DFT results

Crystal & Space group & Case & Theory & Magnetic moment [μB/atom] & measured \\
\hline
MnCoAl & P4/nmm & - & PBEsol+SOC & 0.5 & - \\
L12 CrNi₃ & - & +1% [001] uniaxial strain & AM05+SOC & 0.5 & - \\
FeGeN₂ & P6₃/mmc & - & SCAN & 0.5 & - \\
Mn₂CoB₂ & Cmmm & - & optB88-vdW & 1.1 & - \\
L12 CrPd₃ & - & -1.5% [001] uniaxial strain & r2SCAN & 0.0 & - \\
YVOSe2 & C2/m & - & HISS & 0.4 & - \\
TiCu₂Al₂ & I4/mmm & - & rev-vdW-DF2 & 0.2 & - \\
BaCrF₆ & R3̄m & pressurized to 12 GPa & r2SCAN & 0.2 & - \\
Pt₇Ni₂ & P3̄1m & ε_biax = +2.4% in the (112̄0) plane, all other strains zero & HSE06 & 0.6 & - \\
ordered FeSn₁.₅Si₀.₅ & I4mm & - & PBEsol & 0.1 & - \\
Fe₂O₃ & R3̄c & - & HSE06 & 0.4 & saturation moment per atom = 0.002 μB (α (hematite), in a saturating field, along perpendicular to [111], weak ferromagnetic moment of canted antiferromagnet) \\
MnGaSn & I4mm & +0.5% (001) biaxial strain & LDA (VWN) & 0.0 & - \\